Simulation summary

DFT-r2SCAN run on Cu3Al in P3m1, Al-site Ga (GaAl) (site 1 of 2), 25% Ga (remark: doubtful: the k-mesh, or the interpolation on it, may be too coarse) finished: density of states within about 0.4 eV of the Fermi level = 0.287 states/eV per atom
DFT-r2SCAN run on Cr2GaC MAX phase in P63/mmc, C-site O (OC), 1 in 8 finished: density of states within about 0.4 eV of the Fermi level = 0.589 states/eV per atom, spin polarisation near the Fermi level = 28.86 %, net spin moment of the cell = 28.07 μB, largest spin moment on one atom = 2.274 μB